Computed values

formula & theory & result \\
\hline
Cd$_2$SeTe (110) covered by HfSi & DFT-r2SCAN & interface energy 0.675 J/m2 \\
C2/m Ga2O3(100) on F-43m ZnSe(110) & r²SCAN+rVV10 & work of interfacial separation 0.291 J/m2; shortest film–substrate distance 2.25 angstrom; interface dipole Δ -0.00750 eV \\